{"compound": "Co3Fe", "space_group": "Cmmm", "method": "DFT-PBEsol", "magnetic moment [μB/atom]": 1.81}
{"compound": "LaSm", "space_group": "R-3m", "method": "DFT-PBEsol", "magnetic moment [μB/atom]": 3.26}
{"compound": "Sr2NbRuO6", "space_group": "I4/m", "method": "vdW-DF", "magnetic moment [μB/atom]": 0.10}
{"compound": "Mo3Cr3Pb2", "space_group": "R32", "method": "DFT-r2SCAN", "remark": "doubtful", "magnetic moment [μB/atom]": 0.76}
{"compound": "MoReTe4", "space_group": "P-6m2", "method": "DFT (LDA)", "magnetic moment [μB/atom]": 0.06}
{"compound": "O4TaTi", "space_group": "Pmn21", "method": "DFT-PBE", "magnetic moment [μB/atom]": 0.08}
{"compound": "Ni9PdPt2", "space_group": "Cmmm", "method": "DFT (LDA)", "magnetic moment [μB/atom]": 0.56}
{"compound": "Fe3S8Ta3", "space_group": "R-3m", "system": "using the Ru3Fe3S8 cell parameters", "method": "DFT-PBEsol", "remark": "doubtful", "magnetic moment [μB/atom]": 0.20}
{"compound": "CsCuN2V", "space_group": "P-4m2", "method": "DFT-PBEsol", "magnetic moment [μB/atom]": 0.06}
{"compound": "RbV3NbO9", "space_group": "Pmn21", "method": "DFT-r2SCAN", "magnetic moment [μB/atom]": 0.21}
{"compound": "MnO6Ti2Zn", "space_group": "R3", "system": "sheared by +2.25% between the [1-100] and [11-20] axes", "method": "DFT-PBE", "magnetic moment [μB/atom]": 0.50}
{"compound": "BaMnSb2", "space_group": "I4/mmm", "system": "uniaxially strained by +1.5% along [001], zero transverse strain", "method": "DFT-PBEsol", "magnetic moment [μB/atom]": 0.00}